r2SCAN+rVV10//rev-vdW-DF2 run on the reaction CH3CH2OH* → CH3CHOH* + H* on Ru(0001) precovered with 2.9 tmm per nm², 1.02 nm² cell, tmm: trimethylenemethane (remark: the same calculation in rev-vdW-DF2 missed its lab check on clean surfaces' barriers; it binds differently on the clean surface) finished: energy of the transition state less that on the clean surface, both relative to the gas = 1.15 eV
optB88-vdW//rev-vdW-DF2 run on the reaction Mo(N(CH3)2)4* → Mo(CH3NCH2)(N(CH3)2)3* + H* on Mo(110) precovered with 14.3 Al per nm², 1.75 nm² cell (remark: the same calculation in rev-vdW-DF2 missed its lab check on clean surfaces' barriers; the barrier may be too high, as the path starts above the reactants' lowest state; it binds differently on the clean surface) finished: energy of the transition state less that on the clean surface, both relative to the gas = 3.27 eV
RPBE//rev-vdW-DF2 run on reaction CH3OH* → CH3* + OH* on Rh(111) precovered with 1.9 (MeCp) per nm², lateral cell area: 1.57 nm² (remark: it binds differently on the clean surface; the clean surface's cell may differ in width) finished: energy of the transition state less that on the clean surface, both relative to the gas = 0.47 eV
rev-vdW-DF2 run on reaction Ir(MeCp)(cod)* + O* → Ir(cyclo[CCH2CH2CHCHCH2CH2CH])(MeCp)* + OH* on Ir(211) precovered with 7.7 O per nm², 1.82 nm² cell, cod: 1,5-cyclooctadiene (remark: this method missed its lab check on clean surfaces' barriers; it binds differently on the clean surface; the clean surface's cell may differ in width) finished: energy of the transition state less that on the clean surface, both relative to the gas = 3.19 eV